an isolated slab with 8 metal-atom layers built from bulk ferroelectric Pca21 Hf₀.₅Zr₀.₅O₂ in the (011) orientation (polar axis c, Hf and Zr in alternate planes, at -3% biaxial strain, with 1 × (OH⁻ added on the positive face and H⁺ added on the negative face) per 35 Å² cell) was studied in r²SCAN on r²SCAN+rVV10 geometries (remark: not checked against measurements), where its surface energy (mean of both faces, relative to the equally strained crystal and free H2O at 0 K) equals 1.13 J/m2, its energy relative to the bulk monoclinic (P21/c) phase without strain and free H2O at 0 K equals 452.9 meV per cation and its energy of the equally strained crystal that it was cut from relative to the bulk monoclinic (P21/c) phase without strain equals 141.7 meV per cation.
Within r²SCAN+rVV10, a freestanding HfO₂ membrane with (-111) faces and 5 cation layers, derived from the monoclinic P21/c polymorph (at +1.5% biaxial strain, bare) (remark: not checked against measurements) is found to have a surface energy (mean of both faces, relative to the equally strained crystal) of 1.55 J/m2, an energy relative to the bulk monoclinic (P21/c) phase without strain of 455.9 meV per cation, an energy of the equally strained crystal that it was cut from relative to the bulk monoclinic (P21/c) phase without strain of 20.3 meV per cation and a magnitude of the difference between its faces' vacuum levels of 0.00 eV.